Be(0001) [P6₃/mmc]/Bi₂Te₃(0001) [R3̄m] junction by r2SCAN+rVV10 -> shortest nearest-neighbor distance across the interface 2.98 Å, interface dipole 0.654 eV
PdTe(0001) [P6₃/mmc]/LaSeF(0001) [P6₃/mmc] junction, fit 4 by r2SCAN+rVV10 (remark: this method failed a lab check: work of separation) -> ideal work of separation 1.31 J/m^2
LaCu₂(0001) [P6/mmm]/TiSi(001) [Pnma] junction by r2SCAN+rVV10 -> ideal work of separation 2.91 J/m^2, shortest nearest-neighbor distance across the interface 2.24 Å, junction contact potential 0.344 eV
Cd₈Pd₄Na in I4/mmm, No. 139 by DFT (r2SCAN) -> B0 80 GPa
Ta₂C(101̄0) [P3̄m1]/LaNi₂(100) [Fd3̄m] junction, fit 4 by r2SCAN+rVV10 -> ideal work of separation 3.68 J/m^2, shortest nearest-neighbor distance across the interface 2.47 Å, junction contact potential 1.49 eV
ScNiBi(110) [F4̄3m]/RuSb₂(110) [Pnnm] junction by r2SCAN+rVV10 -> ideal work of separation 1.70 J/m^2, shortest nearest-neighbor distance across the interface 2.47 Å, interface dipole -0.413 eV
2D heterostructure WSSe/WSeS by r2SCAN+rVV10 with HSE06 band edges -> CBO (WSSe relative to WSeS) 0.659 eV
LaSn₃(110) [Pm3̄m] contact on AlAs(110) [F4̄3m] by r2SCAN+rVV10 with HSE06 band edges (remark: this method failed a lab check: a barrier's change between two metals on one substrate) -> n-SBH 0.920 eV, p-SBH 1.06 eV
V₃B₄(001) [Immm]/Ag₂SO₄(001) [Fddd] junction by r2SCAN+rVV10 -> shortest nearest-neighbor distance across the interface 2.07 Å, interface dipole -0.474 eV
NbAu₂(101̄0) [P6/mmm] contact on Al₂TiO₅(010) [Cmcm] by r2SCAN+rVV10 with HSE06 band edges (remark: this method failed a lab check: a barrier's change between two metals on one substrate) -> n-SBH 0.567 eV, p-SBH 4.15 eV
P63/mcm Sc5Si3(0001) on P63/mmc Ru(0001) by r2SCAN+rVV10 -> ideal work of separation 4.16 J/m^2, shortest nearest-neighbor distance across the interface 2.37 Å, junction contact potential -0.902 eV
Ag(100) [Fm3̄m] contact on Sr₃P₄(100) [Fdd2], fit 3 by r2SCAN+rVV10 with HSE06 band edges (remark: this method failed a lab check: a barrier's change between two metals on one substrate) -> n-SBH 0.253 eV, p-SBH 1.25 eV
LaOS(201) [Cmce]/Ga₂AsP(100) [P4̄m2] [zincblende (110)] junction by r2SCAN+rVV10 -> ideal work of separation 0.898 J/m^2, shortest nearest-neighbor distance across the interface 1.89 Å, interface dipole -1.19 eV
LaOF(100) [P4/nmm]/VFeSb(110) [F4̄3m] junction by r2SCAN+rVV10 -> ideal work of separation 1.72 J/m^2, shortest nearest-neighbor distance across the interface 1.84 Å, interface dipole -2.46 eV
C(0001) [P6₃/mmc] contact on Ca₃PN(110) [Pm3̄m] by r2SCAN+rVV10 with HSE06 band edges (remark: this method failed a lab check: a barrier's change between two metals on one substrate) -> n-SBH 1.63 eV, p-SBH -0.0104 eV
PbSe(111) [Fm3̄m] on a Si₃N₄(101̄0) [P31c] substrate by r2SCAN+rVV10 with HSE06 band edges -> VBO (PbSe relative to Si₃N₄) 1.33 eV, CBO (PbSe relative to Si₃N₄) -4.50 eV